DFT (r2SCAN) run on the bcc Ta(110) / hcp Ru(0001) junction, the lowest in energy of 3 small samples, listed from the bottom up, matched at 9:11 surface cells, strained by up to 0.1%, each crystal's close-packed rows turned from the last one's by 5°, with about 50% of the atoms exchanged at random between the two interfacial planes (remark: the mixing is imposed, and needn't be stable) finished: net charge per unit area of the bottom Ta from Bader analysis = 14.3 e/nm², net Bader charge per unit area of the upper Ru = -14.3 e/nm²